First-principles data

## cubic ruthenium monosilicide (Pm-3m, #221), La diffusing by the vacancy mechanism, substitutional on the Si site, paired with V_Si
optB86b-vdW on r2SCAN geometries results
remark: not checked against measurements
binding energy of the solute–vacancy pair (positive values mean binding): 0.12 eV

## cubic ruthenium monoaluminide (Pm-3m, #221), Sb diffusing by the vacancy mechanism, starting from an Sb_Ru–V_Ru pair, whose minimum-energy arrangement puts Sb on the Al sublattice
r2SCAN results
remark: not checked against measurements; may not be converged with the cell's size; the host rearranges differently round the pair and the lone vacancy
binding energy of the solute–vacancy pair (positive values mean binding): 0.65 eV